Computed values

rocksalt-structured GaN with substitutional Sc at a cation fraction of 16.7%, stress-free, one quasi-random Ga40Sc8N48 cell by GGA-PBEsol (remark: the same calculation in r2SCAN+rVV10 missed its lab check) => relative energy (wurtzite phase = 0) 559.5 meV per formula unit
zb-Al0.67Sc0.33N supercell whose cation sublattice is 4.17% beryllium and whose anion sublattice is 4.17% oxygen, stress-free, one quasi-random Al30Sc16Be2N46O2 cell by GGA-PBEsol (remark: not checked against measurements) => relative energy (wurtzite phase = 0) 101.8 meV per formula unit
Zn+Nb co-substituted rocksalt GaN (cation-site fractions: 8.33% Zn, 4.17% Nb), stress-free, one quasi-random Ga42Zn4Nb2N48 cell by r²SCAN (remark: the same calculation in r2SCAN+rVV10 missed its lab check) => relative energy (wurtzite phase = 0) 847.6 meV per formula unit
rock salt Al0.67Sc0.33N with Ca on 6.25% of the cation sites and compensating vacancies on 2.08% of the N sites, stress-free, one quasi-random Al29Sc16Ca3N47 cell by HSE06 on r²SCAN+rVV10 geometries (remark: the same calculation in r2SCAN+rVV10 missed its lab check) => relative energy (wurtzite phase = 0) 111.6 meV per formula unit
rock salt Al0.67Sc0.33N with Y on 8.33% of the cation sites, stress-free, one quasi-random Al28Sc16Y4N48 cell by GGA-PBEsol (remark: the same calculation in r2SCAN+rVV10 missed its lab check) => relative energy (wurtzite phase = 0) 54.8 meV per formula unit
zinc blende Ga0.75Sc0.25N doped with 8.33% Y on the cation sites, stress-free, one quasi-random Ga32Sc12Y4N48 cell by HSE06 on r²SCAN+rVV10 geometries (remark: not checked against measurements) => relative energy (wurtzite phase = 0) 74.7 meV per formula unit
rocksalt-structured Al0.67Sc0.33N with substitutional In at a cation fraction of 12.5%, stress-free, one quasi-random Al26Sc16In6N48 cell by r²SCAN (remark: the same calculation in r2SCAN+rVV10 missed its lab check) => relative energy (wurtzite phase = 0) 217.0 meV per formula unit
zinc blende GaN doped with Ti on 12.5% of cation sites, charge-compensated by cation vacancies on 4.17% of cation sites, stress-free, one quasi-random Ga40Ti6N48 cell by r²SCAN+rVV10 (remark: not checked against measurements) => relative energy (wurtzite phase = 0) 37.1 meV per formula unit
Al0.67Sc0.33N:Be,O (rock salt, Be cation fraction 8.33%, O anion fraction 8.33%), stress-free, one quasi-random Al28Sc16Be4N44O4 cell by GGA-PBEsol (remark: the same calculation in r2SCAN+rVV10 missed its lab check) => relative energy (wurtzite phase = 0) 42.4 meV per formula unit
rocksalt-structured Ga0.75Sc0.25N with substitutional B at a cation fraction of 12.5%, stress-free, one quasi-random Ga30Sc12B6N48 cell by LDA (remark: the same calculation in r2SCAN+rVV10 missed its lab check) => relative energy (wurtzite phase = 0) 407.3 meV per formula unit
halite-structured Al0.75Sc0.25N with a cation-site Zn occupancy of 18.8% and compensating nitrogen vacancies making up 6.25% of the N sublattice, stress-free, one quasi-random Al27Sc12Zn9N45 cell by LDA (remark: the same calculation in r2SCAN+rVV10 missed its lab check) => relative energy (wurtzite phase = 0) 12.6 meV per formula unit
rock salt GaN with Sc on 25% of the cation sites, stress-free, one quasi-random Ga36Sc12N48 cell by r²SCAN+rVV10 (remark: this method missed its lab check) => relative energy (wurtzite phase = 0) 455.5 meV per formula unit
rocksalt-structured Al0.83Sc0.17N with substitutional Ga at a cation fraction of 16.7%, stress-free, one quasi-random Al32Sc8Ga8N48 cell by r²SCAN (remark: the same calculation in r2SCAN+rVV10 missed its lab check) => relative energy (wurtzite phase = 0) 347.9 meV per formula unit
cubic NaCl-structured AlN with anion-site O (6.25% of anion sites) compensated by cation-site vacancies (2.08% of cation sites), stress-free, Al47N45O3 cell by HSE06 on r²SCAN+rVV10 geometries (remark: the same calculation in r2SCAN+rVV10 missed its lab check) => relative energy (wurtzite phase = 0) 283.3 meV per formula unit
zinc blende ZnO doped with 4.17% Be on the cation sites, stress-free, one quasi-random Zn46Be2O48 cell by r²SCAN (remark: not checked against measurements) => relative energy (wurtzite phase = 0) 16.2 meV per formula unit
Mg-doped layered hexagonal ZnO (66.7% of cation sites, layers held flat), stress-free, one quasi-random Mg32Zn16O48 cell by r²SCAN (remark: not checked against measurements) => relative energy (wurtzite phase = 0) -21.3 meV per formula unit